amorphous mixed oxide of indium, gallium and zinc in the atomic proportions 4:1:1, O atom (bonded to 4 In; 3.00 Å from the defect) at an O vacancy with one H 2.5 Å away (charge -1; as H on metal; the missing O was bonded to 4 In; the metals nearest to the vacant site are In at 1.9 Å, In at 2.0 Å, In at 2.0 Å, In at 2.4 Å and In at 3.7 Å) by LAK on r2SCAN geometries (remark: such values missed their lab check; a learned potential made the glass; the structure isn't a minimum in HSE06; it may ionize in a larger cell; metals trap two of the electrons, and in HSE06 such forms are almost never as stable as charge +1; includes a lasting rearrangement of the glass; the sign means little, as η is near 1) => ¹⁷O quadrupolar coupling constant C_Q -2.10 MHz
amorphous gallium-zinc oxide (1:2 Ga:Zn), O atom (bonded to 1 Ga and 2 Zn; 2.87 Å from the defect) at an O vacancy holding two H (charge 0; as two H on metals; the missing O was bonded to 1 Ga and 3 Zn; nearest metals Ga at 1.7 Å, Zn at 2.2 Å, Zn at 2.4 Å, Zn at 2.5 Å and Zn at 3.3 Å) by HSE06 on r2SCAN geometries (remark: such values missed their lab check; a learned potential made the glass; includes a lasting rearrangement of the glass) => ¹⁷O quadrupolar coupling constant C_Q 4.87 MHz
amorphous indium-gallium oxide (2:1 In:Ga), O atom (bonded to 3 In and 1 Ga; 3.82 Å from the defect) at interstitial H (charge +1; as a hydroxyl; nearest metals In at 2.5 Å, In at 2.7 Å, In at 2.7 Å, In at 2.8 Å and In at 2.9 Å) by HSE06 on r2SCAN geometries (remark: such values missed their lab check; a learned potential made the glass) => ¹⁷O quadrupolar coupling constant C_Q -3.47 MHz
amorphous mixed oxide of indium, gallium and zinc in the atomic proportions 3:2:1, O atom (bonded to 4 In; 3.46 Å from the defect) at interstitial H (charge +1; as a hydroxyl; nearest metals In at 2.6 Å, In at 2.7 Å, In at 2.7 Å, Ga at 2.8 Å and In at 3.0 Å) by HSE06 on r2SCAN geometries (remark: such values missed their lab check; a learned potential made the glass) => ¹⁷O quadrupolar coupling constant C_Q 3.05 MHz
amorphous indium-zinc oxide (1:2 In:Zn), O atom (bonded to 2 In and 2 Zn at 1.94 to 2.17 Å), defect-free, quenched sample 3 by r2SCAN with semicore states (remark: such values missed their lab check; a learned potential made the glass) => ¹⁷O quadrupolar coupling constant C_Q -1.70 MHz
amorphous In-Ga-Zn oxide (In:Ga:Zn = 2:1:3), O atom (bonded to 1 In and 3 Zn; 2.78 Å from the defect) at interstitial H (charge -1; as a hydroxyl; nearest metals Zn at 2.3 Å, Zn at 2.4 Å, Ga at 2.7 Å, Zn at 2.9 Å and Ga at 3.0 Å) by HSE06 on r2SCAN geometries (remark: such values missed their lab check; a learned potential made the glass; it may ionize in a larger cell; metals trap two of the electrons, and in HSE06 such forms are almost never as stable as charge +1) => ¹⁷O quadrupolar coupling constant C_Q 2.64 MHz
amorphous In-Zn oxide (In:Zn = 5:1), O atom (bonded to 3 In; to 4 In without the defect; 2.51 Å from the defect) at an O vacancy (charge 0; the missing O was bonded to 3 In; nearest metals In at 1.7 Å, In at 1.8 Å, In at 2.1 Å, In at 3.5 Å and In at 3.8 Å) by r2SCAN meta-GGA (remark: such values missed their lab check; a learned potential made the glass; it may ionize in a larger cell) => ¹⁷O quadrupolar coupling constant C_Q 3.42 MHz, EFG tensor asymmetry 0.33
Ga$_2$O$_3$ (amorphous), O atom (bonded to 3 Ga; 3.12 Å from the defect) at an O vacancy (charge 0; the missing O was bonded to 3 Ga; nearest metals Ga at 1.5 Å, Ga at 1.6 Å, Ga at 2.1 Å, Ga at 3.2 Å and Ga at 3.4 Å) by LAK on r2SCAN geometries (remark: such values missed their lab check; a learned potential made the glass) => ¹⁷O quadrupolar coupling constant C_Q 4.81 MHz
amorphous indium-gallium oxide (1:2 In:Ga), O atom (bonded to 3 Ga at 1.86 to 1.94 Å), defect-free, quenched sample 6 by r2SCAN with semicore states (remark: such values missed their lab check; a learned potential made the glass) => ¹⁷O quadrupolar coupling constant C_Q 5.95 MHz
amorphous In-Ga-Zn oxide (In:Ga:Zn = 1:2:1), O atom (bonded to 2 In, 1 Ga and 1 Zn at 2.00 to 2.19 Å), defect-free, quenched sample 8 by r2SCAN with semicore states (remark: such values missed their lab check; a learned potential made the glass) => ¹⁷O quadrupolar coupling constant C_Q 1.77 MHz
amorphous mixed oxide of indium, gallium and zinc in the atomic proportions 2:3:1, O atom (bonded to 1 In and 2 Ga; 3.31 Å from the defect) (the higher in coupling of 2 such) at interstitial H (charge -1; as a hydroxyl; nearest metals Ga at 2.4 Å, Ga at 2.5 Å, In at 2.6 Å, Ga at 2.8 Å and In at 3.2 Å) by r2SCAN meta-GGA (remark: such values missed their lab check; a learned potential made the glass; the structure isn't a minimum in HSE06; metals trap two of the electrons, and in HSE06 such forms are almost never as stable as charge +1) => ¹⁷O quadrupolar coupling constant C_Q 6.56 MHz, EFG tensor asymmetry 0.07
amorphous In-Ga-Zn oxide (In:Ga:Zn = 1:1:4), O atom (bonded to 1 In, 1 Ga and 1 Zn; 2.59 Å from the defect) at interstitial H (charge -1; as H on metal; nearest metals In at 1.8 Å, In at 2.1 Å, Zn at 2.2 Å, Zn at 2.4 Å and Zn at 3.2 Å) by LAK on r2SCAN geometries (remark: such values missed their lab check; a learned potential made the glass; usually not the lowest form at this charge) => ¹⁷O quadrupolar coupling constant C_Q 3.50 MHz